DFT results

formula, symmetry, case, functional, result
Si2CN4, #41, Bi_C defect, DFT-r2SCAN, Bader charge of the Bi atom (defect charge -1) 1.36 e; Bader charge of the Bi atom (defect charge -2) 0.94 e; Bader charge of the Bi atom (defect charge -3) 1.14 e
clean GaP (110), -, "neutral Bi atom on P's site, periodic surface cell, 1.25 nm²", r²SCAN+rVV10, Bader charge of the Bi atom (in the top atomic layer) -0.15 e; Bader charge of the Bi atom (in the second atomic layer) -0.36 e; Bader charge of the Bi atom (in the third atomic layer) -0.41 e; Bader charge of the Bi atom (in the fourth atomic layer) -0.39 e; Bader charge of the Bi atom (in the sixth atomic layer) -0.40 e
AlGaSb2, P-4m2, "substitutional bismuth impurity at the aluminum site, ordered phase of the alloy", r²SCAN+rVV10, Bader charge of the Bi atom (defect charge +2) 0.18 e; Bader charge of the Bi atom (defect charge +1) 0.27 e; Bader charge of the Bi atom (defect charge 0) 0.35 e
sinoite (Si2ON2), -, Bi_Si defect, DFT-r2SCAN, Bader charge of the Bi atom (defect charge -3) 1.10 e